Calculations on PtCo3Sc2 (space group No. 194) with DFT-r2SCAN yield a C_abs/V of a small sphere in water (400–700 nm) of 14 μm²/μm³ and a C_abs/V of a small sphere in water (700–1350 nm) of 4.4 μm²/μm³.
Calculations on the 189Os Mössbauer spectrum of OsTl3Cs2O6 (space group No. 12) with DFT-r2SCAN yield an osmium isomer shift δ_IS (rel. to Ir-189 source) of -1.49 mm/s.
Calculations on Ga3AuSr4 (space group No. 25) with DFT-r2SCAN yield a cell volume per atom of 30.8 Å³/atom.
With DFT-r2SCAN, we obtain for CeTc4P2 (space group Cmmm) a magnetic moment per atom of 0.00 μ_B/atom.
Calculations on In2Cu4MgSc (space group No. 123) with DFT-r2SCAN yield a ΔE_f of -0.21 eV/atom.
Calculations on Rb6HBr3F2 (space group No. 12) with r²SCAN+rVV10 shifted to the HSE06 gap yield a direct absorption onset at α = 1 μm⁻¹ of 5.07 eV, a calculated absorption edge offset above E_g of 0.23 eV, a direct absorption onset at α = 10 μm⁻¹ of 5.27 eV, a direct-transition absorption coefficient α(589 nm) of 0.00 per μm and a η_max of an ideal 0.5 μm thick solar cell (direct transitions only) of 0.0 %.
With DFT-r2SCAN, we obtain for La2Cu2AsO2S (space group P4mm) a closest La–O contact distance of 2.36 Å, a closest Cu–As contact distance of 2.43 Å and a closest Cu–S contact distance of 2.45 Å.
Calculations on LaMgNi2Zn2 (space group P-3m1) with DFT-r2SCAN yield an average Bader volume of La of 23.5 Å³, an average Bader volume of Mg of 5.7 Å³, an average Bader volume of Ni of 19.9 Å³ and an average Bader volume of Zn of 18.4 Å³.
With DFT-r2SCAN, we obtain for MnNbTi3 (space group No. 12) a mean interband ε″ (800–2500 nm) of 52.
Calculations on Co2Ni5Pd (space group Pbam) with DFT-r2SCAN yield an average Bader volume of Co of 10.5 Å³, an average Bader volume of Ni of 10.9 Å³ and an average Bader volume of Pd of 14.8 Å³.
With DFT-r2SCAN, we obtain for AlInCa2 (space group No. 123) a cell volume per atom of 27.0 Å³/atom.
Calculations on AgYbO2 (space group No. 166) with DFT-r2SCAN yield an average Bader volume of Ag of 22.9 Å³, an average Bader volume of Yb of 12.4 Å³ and an average Bader volume of O of 13.9 Å³.
Calculations on TiMnBi2O6 (space group No. 146) with DFT-HSE06 yield a maximum magnitude of the atomic-sphere moment μ(Mn) of 4.15 μ_B.
Calculations on LaMg2InGa (space group I4mm) with DFT-r2SCAN yield a hyperbolic window width of 0.00 eV and a mean interband ε″ (800–2500 nm) of 40.
With DFT-r2SCAN, we obtain for PtIrCaSi2 (space group No. 119) a real part of the dielectric constant at a wavelength of 633 nm of -2.7 and an Im(ε) at 633 nm of 18.
Calculations on K3TlCo2F9 (space group P-3m1) with DFT-HSE06 yield a calculated E_g^dir of 1.31 eV and a calculated E_gap with SO coupling of 0.98 eV.
Calculations on RuNiLa2 (space group No. 38) with DFT-r2SCAN yield an intensity reflection coefficient at 450 nm of 56 %, an intensity reflection coefficient at 550 nm of 60 %, an intensity reflection coefficient at 633 nm of 62 % and an intensity reflection coefficient at 650 nm of 63 %.
Calculations on VCoMg30O32 (space group No. 123) with r²SCAN+U yield a V quadrupolar coupling constant C_Q (absolute value) of 0.266 MHz and a highest V NQR frequency of 0.051 MHz.
With DFT-r2SCAN, we obtain for Fe6ScGe6 (space group No. 191) an elastic stiffness constant C11 of 252 GPa, an elastic stiffness constant C12 of 68.5 GPa, an elastic stiffness constant C13 of 59.4 GPa, an elastic stiffness constant C33 of 327 GPa and an elastic stiffness constant C44 of 68.1 GPa.
Calculations on WCrSi2 (space group P4mm) with DFT-r2SCAN yield a C_abs/V of a small sphere in water (400–700 nm) of 11 μm²/μm³ and a C_abs/V of a small sphere in water (700–1350 nm) of 3.8 μm²/μm³.
With DFT-r2SCAN, we obtain for CuFeLaC (space group No. 129) a magnetic moment per atom of 0.00 μ_B/atom.
With r²SCAN+U, we obtain for V4P7O24 (space group No. 2) an E above hull of 8 meV per atom and a theoretical density of 3.04 g/cm³.
Calculations on Fe5O3F7 (space group C2) with r²SCAN+U yield a density-of-states mass of conduction electrons of 20 m_0, a conduction band effective density of states N_c at 300 K of 2.2e+21 cm⁻³, a separation between the lowest conduction band and the next one of the same spin of 0.01 eV, an energy of the opposite-spin conduction band minimum above the CBM of 0.26 eV, a density-of-states mass m_d* for holes of 12 m_0 and an effective valence band density of states (300 K) of 9.9e+20 cm⁻³.
Calculations on AuRh2NiSc4 (space group No. 166) with DFT-r2SCAN (remark: metallic, and in good metals electrons carry most of the heat) yield a B/G ratio of 3.19, a longitudinal sound velocity of 4.87 km/s, a transverse speed of sound of 2.29 km/s, an average sound velocity of 2.58 km/s, a Debye characteristic temperature of 298 K and a minimal lattice thermal conductivity (k_min) of 0.79 W m-1 K-1.
With DFT-r2SCAN, we obtain for SnCu2O3 (space group No. 44) an O 2p electron count per atom (filled states) of 5.1 and a centre of gravity of the occupied O 2p states with respect to the Fermi energy of -5.57 eV.
With r²SCAN+rVV10, we obtain for SnLi2Cs3I9 (space group No. 164) a ΔE_f of -1.21 eV/atom.
Calculations on Ni8HfMg3 (space group No. 160) with DFT-r2SCAN yield a Ni–Ni nearest-neighbor distance of 2.37 Å, a closest Mg–Ni contact distance of 2.75 Å and a closest Hf–Ni contact distance of 2.78 Å.
With DFT-r2SCAN, we obtain for Zr2SrF10 (space group No. 15) an elastic stiffness constant C44 of 12.1 GPa, an elastic stiffness constant C55 of 57.4 GPa, an elastic stiffness constant C66 of 17.0 GPa, an elastic stiffness constant C15 of -5.7 GPa, an elastic stiffness constant C25 of 4.1 GPa and an elastic stiffness constant C35 of -11.8 GPa.
With r²SCAN+U, we obtain for Mo2BiF11 (space group No. 72) a main component V_zz of the EFG tensor at Bi of -4.40 ×10²¹ V/m², an EFG asymmetry (Bi) of 0.10, a Bi quadrupolar coupling constant C_Q (absolute value) of 44.9 MHz, a highest Bi NQR frequency of 7.48 MHz, a main component V_zz of the EFG tensor at Mo of 13.2 ×10²¹ V/m² and an EFG asymmetry (Mo) of 0.76.
With DFT-r2SCAN, we obtain for ZnGa5O8 (space group F-43m) an O 2p electron count per atom (filled states) of 5.0 and a centre of gravity of the occupied O 2p states with respect to the Fermi energy of -7.34 eV.
Calculations on La2Pd2Te (space group P4/mbm) with r²SCAN+rVV10 yield an elastic stiffness constant C11 of 107 GPa, an elastic stiffness constant C12 of 68.6 GPa, an elastic stiffness constant C13 of 57.8 GPa, an elastic stiffness constant C33 of 139 GPa, an elastic stiffness constant C44 of 22.5 GPa and an elastic stiffness constant C66 of 26.7 GPa.
Calculations on Au4TiSc5 (space group No. 123) with DFT-r2SCAN yield a magnetic moment per atom of 0.00 μ_B/atom.